Calculated properties

Calculations on VNbO4 (Cmmm) with optB88-vdW (remark: doubtful: it includes the strain energy of another functional's geometry) yield a relative energy E_rel (reference: P21/c structure) of 18.89 meV atom⁻¹.
With PBE+D3(BJ), we obtain for ordered MoS0.5Se1.5 (P-3m1, trigonal) (+1.6% biaxial strain in the (0001) plane, other dimensions held) a calculated band gap of 0.4 eV.
With DFT-PBEsol, we obtain for Ti2CN (C2/m, monoclinic) (R-3m order) a density of electronic states g(E) within roughly 0.4 eV on either side of the Fermi level of 0.310 states/eV per atom and a total energy with respect to the C2/m-ordered phase of 2.156 meV atom⁻¹.
With non-SCC DFTB+LJ (tight binding), we obtain for a two-dimensional crystal of molybdenum(IV) sulfide (+1% uniaxial strain along a shortest lattice vector, other dimensions held) a lowest zone-center optical phonon frequency (negative if imaginary) of 479.4 cm-1.
Calculations on VPdPtSi (Pmc21, orthorhombic) with DFT-PBE (remark: doubtful: it includes the strain energy of another functional's geometry) yield a formation energy of -0.3 eV atom⁻¹.
With DFT-PBE, we obtain for lead metagermanate (R32, rhombohedral) (remark: without LO-TO splitting) a highest phonon wavenumber at q = 0 (without LO–TO splitting) of 650 cm-1.
With MACE-MPA-0 (machine-learned potential), we obtain for Ti4Zr3N7 (R3m, rhombohedral) a formation energy of -1.7 eV atom⁻¹.
Calculations on MoW2NbS8 (P3m1, trigonal) with GFN1-xTB (tight binding) yield a density of electronic states g(E) within roughly 0.4 eV on either side of the Fermi level of 0.252 states/eV per atom, a G_VRH of 21.90 GPa, a modulus of elasticity (Hill average) of 58.39 GPa, an elastic stiffness constant C11 of 167.0 GPa, an elastic stiffness constant C12 of 39.91 GPa and an elastic stiffness constant C13 of 13.92 GPa.